Calculated properties

S4TaZr (#10)
functional: PBE+D3(BJ)
mean spacing of the layers: 5.742 Å

CrHf2N3 (#164)
functional: RPBE
density of states within about 0.2 eV of the Fermi level: 0.324 states/eV per atom
spin polarisation near the Fermi level: -5.38 %
largest spin moment on one atom: 2.130 μB

SSeZn2 (#156), biaxially strained by +3% in the (0001) plane
functional: PW91
calculated widest gap near the Fermi level: 1.286 eV
calculated gap between filled and empty levels: 1.286 eV

CdMg3 (#221)
functional: r²SCAN
calculated band gap: 0.0 eV